Calculated properties

## Si0.5Ge0.5(100)-(2×1):F (one F per dimer atom), etch step (*Si)GeF3 + *Ge-F → *Si + *Ge + GeF4(g) (GeF4 leaving, with a neighbour's F; once the site has reacted with 2 F2), at the Ge that starts bonded to F at 1.70, F at 1.76, F at 1.76, F at 2.27 and Si at 2.37 Å, whose 2.37 Å bond breaks, 1.22 nm² cell
r2SCAN+rVV10 results
remark: one random arrangement of the alloy; the saddle covers only a later part of the step
Ge-F distance at the transition state (a bond that the reaction forms): 1.71 Å
scissile Ge–F bond length in the transition structure: 4.58 Å
scissile Ge–Si bond length in the transition structure: 2.99 Å